Computed values

Crystal	Symmetry	Case	Method	Remark	Result
fcc Rh Σ9 (221)[11̄0] symmetrical tilt grain boundary with Zr impurity	-	1 solute atom per 0.87 nm²	RPBE	only its sign in r2SCAN was checked against measurements	Rice-Wang change in work of separation per solute atom, solute at its most stable site on either fracture surface (negative if embrittling) -0.08 eV
perovskite SrHfO3 with 4 Sn for Hf in 8 formula units	-	one quasi-random cell, stress-free, space group P-1, pseudocubic axes a ≤ b ≤ c	PBEsol on r2SCAN+rVV10 geometries	not checked against measurements	mean Z*aa(Sr) 2.49 e; ⟨Z*bb⟩ of Sr 2.54 e; mean Z*cc(Sr) 2.54 e; mean Z*aa(Hf) 5.58 e; ⟨Z*bb⟩ of Hf 5.60 e; mean Z*cc(Hf) 5.55 e
amorphous In-Zn-O with In:Zn = 2:1	-	In atom (neighbours O at 2.06, 2.07, 2.13, 2.17 and 2.30 Å; nearest metal In at 3.19 Å; 2.55 Å from the defect) at interstitial H (charge +1; as a hydroxyl; nearest metals In at 2.6 Å, In at 2.6 Å, In at 2.9 Å, In at 3.4 Å and In at 3.5 Å)	HSE06 on r2SCAN geometries	such values missed their lab check, which had only other elements; a learned potential made the glass	¹¹⁵In quadrupolar coupling constant C_Q 299 MHz; quadrupolar asymmetry parameter ηQ 0.68
polar o-HfO₂ with 3.12% of the cations replaced by Be and 1.56% of the O sites left vacant as compensation	-	epitaxially strained to the (001) plane of the polar phase at 0% biaxial strain, in its own lowest-energy orientation, single Hf₃₁BeO₆₃ SQS	HSE06 on r2SCAN+rVV10 geometries	not checked against measurements	computed band gap (counting any defect levels) 5.43 eV
amorphous Al₂O₃ surface with OH at an areal density of 7.2 nm⁻²	-	N atom (in C12H33N4Zr; bonded to 2 C and Zr; one of 3 alike) of reacted Zr(NEtMe)4 (turned into C12H33N4Zr (with H from the slab, on O)), surface coverage 0.45 nm⁻²	r2SCAN+rVV10	one small patch, and a learned potential made the glass; the surface is metastable, as it has a lower form; other products may be lower	d_N-C 1.46 Å; d_N-Zr 2.06 Å; height h above the top non-H atom of the adsorbate-free slab 2.1 Å
amorphous In-Ga-Zn oxide (In:Ga:Zn = 2:1:1)	-	O atom (bonded to 1 In, 1 Ga and 1 Zn; 3.74 Å from the defect) at an O vacancy holding one H (charge -1; as H on metal; the missing O was bonded to 1 In, 1 Ga and 1 Zn; nearest metals Ga at 1.5 Å, In at 1.8 Å, Zn at 2.1 Å, In at 3.6 Å and In at 3.6 Å)	r²SCAN	not checked against measurements; a learned potential made the glass; it may ionize in a larger cell; metals trap two of the electrons, and in HSE06 such forms are almost never as stable as charge +1; without the cell's charged background, about 0.2 eV higher per unit of positive charge; with the core hole its sign may differ	O 1s binding energy shift in the initial-state approximation, relative to the O mean in the pristine film -0.35 eV; O 1s BE shift (initial state only, same atom, defective minus pristine) -0.07 eV
a-InGaZnO (In:Ga:Zn = 10:1:1)	-	O atom (neighbours In at 2.01 Å (which has 5 O), In at 2.08 Å (6 O); 3.85 Å from the defect) at an O vacancy (charge +2; the missing O was bonded to 2 In and 1 Ga; nearest metals Ga at 1.3 Å, In at 2.4 Å, In at 2.5 Å, Zn at 2.9 Å and In at 3.3 Å), spectral broadening 1 eV, measured ZnO peak used as the energy calibration standard	r2SCAN with a full core hole	such values missed their lab check; a learned potential made the glass; includes a lasting rearrangement of the glass	O K-edge absorption onset at a cross section of 0.25 Mb 530.18 eV; centroid energy of the O K-edge absorption spectrum between 528 and 548 eV 538.20 eV; energy position of peak 1 of 4 in the O K-edge X-ray absorption near-edge structure 532.8 eV; photon energy of O K-edge absorption peak 2 of 4 535.0 eV; energy position of peak 3 of 4 in the O K-edge absorption spectrum 541.5 eV; oxygen K-edge absorption peak energy (4th of 4 peaks) 545.0 eV
amorphous In-Zn oxide (In:Zn = 1:5)	-	Zn atom (bonded to 4 O; 3.82 Å from the defect) at an O vacancy (charge 0; the missing O was bonded to 2 In and 2 Zn; nearest metals In at 1.2 Å, Zn at 2.0 Å, In at 2.5 Å, Zn at 2.7 Å and Zn at 3.6 Å)	r²SCAN	such values missed their lab check; a learned potential made the glass	C_Q (e²qQ/h) of ⁶⁷Zn 12.6 MHz; quadrupolar asymmetry parameter ηQ 0.51
hydroxylated bixbyite Y₂O₃(111) with 3.1 bridging OH/nm²	-	reaction O-H* + Y(MeCp)3 → O-Y(MeCp)2* + MeCpH (first ligand exchange), in-plane supercell area 1.94 nm²	transition-state theory on ωB97M-V//r2SCAN+rVV10	r2SCAN+rVV10 missed its lab check on barriers; a higher saddle may lie on the way; the products lie above the transition state	log10 of the rate constant in s⁻¹ from the adsorbed state at 100 °C -3.9; log10 of the rate constant in s⁻¹ from the adsorbed state at 200 °C -0.3; log10 of the rate constant in s⁻¹ from the adsorbed state at 300 °C 2.1; log10 of the rate constant in s⁻¹ from the adsorbed state at 400 °C 3.7
Si-Ge bond breaking by HF₂⁻(aq) in SiGe modeled as a SiH₂(GeH₃)-GeH₃ cluster	-	4 additional explicit water molecules, 1 M etchant, associative mechanism	ωB97M-V/C-PCM//B3LYP-D4	this method missed its lab check; in ωB97M-V/SMD it lies below a neighboring minimum, so is no barrier from that side	ΔG(TS4) vs. separated reactants (H transfer, 25 °C) 59.5 kJ/mol
Nb_2 cluster on uncovered β-Mo₂N(001)	-	lowest-energy geometry found, no chemical reaction with the support	RPBE	the same calculation in r2SCAN+rVV10 missed its lab check; rests on an intact structure that is metastable against reacting with the surface	per-atom dissociation energy of the supported cluster into isolated adatoms 0.35 eV; energy required to detach a single atom from the cluster onto the bare surface as an isolated adatom 0.70 eV; energy per metal atom referenced to the bulk phase of the metal 1.43 eV; mean adsorption energy per atom relative to free atoms (positive = exothermic) 4.95 eV
rhombohedral LaAlO₃	-	F(O)-V(La) complex, most favourable atomic arrangement for each defect charge	HSE06	rough, as the host's stress is far from linear; the supercell may bias an open shell's anisotropy; it may have changed its form; not checked against measurements	ε(0/-1) − E_VBM for the lowest-energy orientation under [100] uniaxial stress at +1% strain 0.493 eV
H_i close to the Si(001)–Si₃N₄ boundary	-	0.4 Å inside a-Si₃N₄ from interface 1, coordinated by 1 N (q = +1) or 1 Si (q = -1)	HISS	one site in one model; its depth differs with its charge; the same calculation in HSE06 missed its lab check	thermodynamic transition level ε(+1/-1) relative to the Si valence band maximum 1.27 eV
amorphous Ga-Zn oxide (Ga:Zn = 1:5)	-	Ga atom (neighbours O at 1.82, 1.87 and 1.89 Å; H at 1.61 Å; nearest metal Ga at 2.75 Å; 1.61 Å from the defect) at an O vacancy holding one H (charge +1; as H on metal; the missing O was bonded to 1 Ga and 3 Zn; nearest metals Ga at 1.8 Å, Zn at 2.1 Å, Zn at 2.6 Å, Zn at 2.8 Å and Ga at 3.2 Å)	r²SCAN	such values missed their lab check; a learned potential made the glass	⁷¹Ga QCC (C_Q) 18.2 MHz; quadrupolar asymmetry parameter ηQ 0.20
transition state for the gas-phase protolysis reaction WOF₂I₂ + HI → WOFI₃ + HF	-	singlet pathway	ωB97X-D3(BJ)	-	distance between the H and F atoms of the bond being made 1.42 Å; forming-bond H-F Mayer BO 0.19
hydroxylated monoclinic HfO2(-111), with 2.3 terminal OH and 2.3 bridging OH per nm²	-	Sn atom (bonded to 4 N, and to O of the surface) of intact adsorbed Sn(NMe2)4, coverage 0.76 per nm²	HSE06 ΔSCF on r2SCAN+rVV10 geometries	not checked against measurements; at best metastable, as a reacted form is lower	ΔEB(Sn 3d5/2) relative to Sn bonded to 4 N in gas-phase TDMASn -0.20 eV
the aqueous cleavage of the Al-O bond of Al(OH)2(H2O)-OSi(OH)3 (a cluster model of a silicate of Al) by HF with H3O⁺	-	3 further explicit waters, etchant at 1 mol/L, its parts already together, a path on which the metal first binds the new group	r2SCAN-D4/SMD//B3LYP-D4	this method missed its lab check; the metal has fewer neighbors than in many solids, so may react far more easily than its film; the metal may hold too few waters; ωB97M-V's barriers on metals are below measured ones; forms with a further bridge, which can be much lower, were left out	maximum Gibbs energy rise from the reactants or any minimum to a later transition state at 25 °C 61.3 kJ/mol; common logarithm of the transition-state theory (TST) rate per bond per second with 1 molar pre-associated etchant at 25 °C 2.0
(101) surface of α-cristobalite SiO₂ with a single-silanol density of 4.9 nm⁻²	-	surface O atom (bonded to Si, and to Sn of the adsorbate; 0.3 Å below the adsorbate-free surface's top heavy atom) beside the adsorbed product of the step O-SnMe(NMe2)2* + O3 → O-Sn(NMe2)2(OOOMe)* (earlier: SnMe(NMe2)3 binds at O-H and loses NMe2 as HNMe2), surface coverage 0.61 nm⁻²	HSE06 ΔSCF on r2SCAN+rVV10 geometries	its lab check passed, but had no case like this; the product may have lower forms	binding energy Eb of the oxygen 1s level with respect to the vacuum level of the surface without adsorbates (calibrated to one measured line) 537.11 eV; XPS chemical shift of O 1s from the substrate component -0.84 eV
clean anatase TiO₂(101) surface	-	S atom (bonded to 2 C, and to Ti of the surface) of intact adsorbed thiophene, surface coverage 0.86 nm⁻²	r2SCAN+rVV10	-	d_S-C 1.72 Å; r(S_ads–Ti_surf) 2.88 Å; height h above the top non-H atom of the adsorbate-free slab 2.0 Å
zinc blende GaP	F4̄3m	Si(Ga)-Si(Ga) complex, charge +1, C2v symmetry, local vibrational mode: the 3rd highest of 6, shared by the defect's Si and Si	r²SCAN	-	fraction of the mode's kinetic energy on a P atom 2.28 Å from the defect's Si atom (3rd largest fraction among 4 such atoms) 0.05; lower of the kinetic energy distribution (KED) fractions for the 2 phosphorus atoms 2.29 Å from the defect's silicon 0.05; fraction of the mode's kinetic energy on a P atom 2.28 Å from the defect's Si atom (4th largest fraction among 4 such atoms) 0.04; tilt of the oscillation direction away from ⟨100⟩ for one of the two Si atoms of the defect complex 8 degrees
an extra Co atom in amorphous SiO2 with one OH group to six Si	-	charge +1, mean over cells' lowest sites	r²SCAN	this method missed its lab check; the glass is a bond-switching model	distance from Co to its nearest neighbor 2.02 Å
Ni₂Al₃	P3̄m1	vanadium-for-Ni substitution	r²SCAN	not checked against measurements	defect formation energy of dissolved V, chemical potentials fixed by bulk V and bulk Ni 2.69 eV
amorphous Ga-Zn-O with Ga:Zn = 5:1	-	Ga atom (bonded to 5 O; 3.84 Å from the defect) at an O vacancy holding one H (charge +1; as H on metal; the missing O was bonded to 3 Ga; nearest metals Ga at 1.9 Å, Ga at 2.0 Å, Ga at 2.1 Å, Ga at 3.0 Å and Ga at 3.5 Å)	HSE06 on r2SCAN geometries	such values missed their lab check; a learned potential made the glass	⁷¹Ga QCC (C_Q) -21.1 MHz
ZnTe	F-43m	interstitial Pd, with the pure elements as reservoirs	r2SCAN+rVV10 with HSE06 band edges	a lower state may be missing; not checked against measurements	defect formation energy at mid-gap 0.84 eV; favoured charge state with the Fermi energy at the middle of the band gap 0.00 e
oxygen vacancy near the interface between a HfO₂/SiO₂ stack and Si₀.₇₅Ge₀.₂₅(001) strained to the silicon lattice	-	0.3 Å into the Si0.75Ge0.25 from interface 1, the upper (001) face of Si0.75Ge0.25 against SiO2, total charge 0, reaction: Si-Si + H2S → Si-SH + H-Si	r²SCAN	one path at one site in one model; an end point may not be fully relaxed; the path dips below its end; not checked against measurements	reaction energy ΔEr (EFS − EIS) 1.44 eV
CCHCHCHCHC(a) → CCHCHCCHC(a) + H(a) on RuAl(110)-Al/Ru	-	-	optB88-vdW//rev-vdW-DF2	the same calculation in rev-vdW-DF2 missed its lab check	transition-state energy relative to the adsorbed reactant 0.69 eV
a Ga vacancy near the interface of Si3N4 on the polar faces of Al0.25Ga0.75N	-	5.8 Å into the Al0.25Ga0.75N from interface 1, the metal face, (0001), of Al0.25Ga0.75N against Si3N4, at a site bonded to 4 N	HSE06	one site in one model; the defect moves or rebonds away from this site; this method missed its lab check	(+3/+2) charge transition level above the VBM of amorphous Si₃N₄ 0.37 eV; depth of the (+3/+2) defect level below the conduction band edge of amorphous Si₃N₄ 4.07 eV; thermodynamic charge-state transition energy (+2/0) from the valence band top of Al₀.₂₅Ga₀.₇₅N 1.22 eV; (+2/0) charge transition level below the CBM of Al₀.₂₅Ga₀.₇₅N 2.50 eV; (+2/0) charge transition level above the VBM of amorphous Si₃N₄ 0.40 eV; depth of the (+2/0) defect level below the conduction band edge of amorphous Si₃N₄ 4.05 eV
gaseous SnMe2	-	name: dimethyltin	binary-encounter-Bethe (BEB) theory on G0W0 levels//ωB97X-D3(BJ)	not checked against measurements	10 eV total electron ionisation (EI) cross-section 0.628 Å²; 12 eV total electron ionisation (EI) cross-section 1.53 Å²; 15 eV total electron ionisation (EI) cross-section 2.99 Å²; 20 eV total electron ionisation (EI) cross-section 5.86 Å²; 30 eV total electron ionisation (EI) cross-section 9.33 Å²; 50 eV total electron ionisation (EI) cross-section 11.5 Å²
rutile-type TiO₂ with 4 substitutional Sb and 1 vacancy, both on the Ti sublattice, per 16 formula units	-	lowest-energy arrangement found, stress-free relaxation, SG C2/m, a ≤ b per the ideal rutile cell, single domain at 0 K with strain fixed	PBEsol	the same calculation in r2SCAN+rVV10 missed its lab check; the rutile cell can't hold a distortion that may lower it; a very soft mode makes the permittivity uncertain along one axis; functionals disagree over twofold along one direction; undoped rutile TiO2 comes out much too soft	lowest principal static k-value 65.6; median eigenvalue of the static permittivity tensor εs 71.8; largest eigenvalue of the static dielectric tensor 600
O-vacancy–N complex near the interface of HfO₂ on SiO₂ on Si(001)	-	a-SiO₂ region, 0.1 Å from interface 1 (top face of Si(001) facing SiO₂)	HISS	one site in one model; shallow levels aren't counted	q(EF = E_VBM), Si 1 e; stable charge state with the Fermi level at the conduction band minimum of Si -1 e
monoclinic ZrO2	P21/c	Al on Zr's site next to C on O's site, charge 0, spin 1/2, on the O site with 3 Zr at a mean 2.09 Å, about C1 symmetry, nucleus: Zr with 7 O at 2.06 to 2.29 Å and 1 C at 2.78 Å, 2.78 Å from the atom with the most spin	HSE06	this charge is never the stable one; the isotropic part is numerically unsure by about 3 MHz; the isotropic part lacks core polarization	⁹¹Zr isotropic hyperfine coupling constant 11.6 MHz
gaseous SbCl3(NMe3)⁻	-	doublet, anion of: trichloro(trimethylamine)antimony	ωB97X-D3(BJ)	-	Hirshfeld atomic charge of Sb 0.27 e; algebraically smallest Hirshfeld charge of an individual chlorine atom -0.45 e; maximum Cl partial atomic charge (Hirshfeld) -0.34 e; q_Hirshfeld(NMe3) -0.04 e; integrated spin density on the Sb atom (Hirshfeld partitioning) 0.81; min. Hirshfeld spin on one Cl atom 0.05